bare rutile SnO2(110), ligand transfer O* + SO2Cl2 → O-SO2Cl* + Cl*, which hands Cl to a top Sn atom (originally bonded to 5 O), 1.29 nm² cell / r2SCAN+rVV10 (remark: sensitive to the slab's thickness) / Cl-Sn distance at the transition state (a bond that the reaction forms): 2.56 Å / S-O distance at the transition state (a bond that the reaction forms): 2.10 Å / S-Cl distance at the transition state (a bond that the reaction breaks): 2.45 Å / lower bound on the transition state's imaginary frequency: 125 cm-1
SnF4(001), ligand transfer F* + BCl3 → Cl* + BFCl2, which hands Cl to a top Sn atom (originally bonded to 6 F), 1.65 nm² cell / r2SCAN+rVV10 / Cl-Sn distance at the transition state (a bond that the reaction forms): 2.95 Å / B-F distance at the transition state (a bond that the reaction forms): 1.67 Å / B-Cl distance at the transition state (a bond that the reaction breaks): 1.87 Å / F-Sn distance at the transition state (a bond that the reaction breaks): 2.00 Å / lower bound on the transition state's imaginary frequency: 106 cm-1